orthorhombic ordered RbAuI1.5Cl1.5 (Fmm2) was studied in PBE, where its hole mass (harmonic mean over directions) equals 0.174 m_e.

Ba2OI2 (Cmmm) was studied in r2SCAN, where its hole mass (harmonic mean over directions) equals 0.652 m_e.

Li2CdSiSe4 (I-4) was studied in PBE+D3(BJ) (remark: doubtful), where its hole mass (harmonic mean over directions) equals 1.183 m_e.

Within MS2, Sr2CrN3 (P-1) (at 6 GPa) (remark: doubtful) is found to have a hole mass (harmonic mean over directions) of 2.749 m_e.

Within PBEsol, rhombohedral As2Cl12Cs4Mg (R-3m) is found to have a hole mass (harmonic mean over directions) of 1.838 m_e.

An atomically thin sheet of ordered GeS0.5Se0.5 (strained -1% along both in-plane axes) was studied in WC, where its hole mass (harmonic mean over directions) equals 0.135 m_e, its energy relative to the unstrained cell equals 1.998 meV/atom and its mean in-plane stress, positive in tension equals -0.770 N/m.

HfZrTi2O8 (P422) (-4.5% uniaxial strain along [110]) was studied in SCAN (remark: doubtful), where its hole mass (harmonic mean over directions) equals 3.608 m_e.

Within PBE, InGaO3 (R-3) (+2.4% biaxial strain in the (0001) plane, other dimensions held) is found to have a hole mass (harmonic mean over directions) of 2.457 m_e.

Within vdW-DF-C09, orthorhombic Mo2ReS8Ta (Pmm2) is found to have a hole mass (harmonic mean over directions) of 0.745 m_e.

Within r2SCAN, MgCdCa8Se10 (P3m1) is found to have a hole mass (harmonic mean over directions) of 0.421 m_e.

monoclinic GeO8Ti3 (Cm) ((100) biaxial strain, ε_∥ = +3%, ε_⊥ = 0) was studied in PBEsol (remark: doubtful), where its hole mass (harmonic mean over directions) equals 1.955 m_e and its energy relative to the unstrained cell equals 26.55 meV/atom.

Ba4PbHf5O15 (P4/mmm) (on the lattice of Ba4PbTi5O15) was studied in r2SCAN (remark: doubtful), where its hole mass (harmonic mean over directions) equals 1.220 m_e.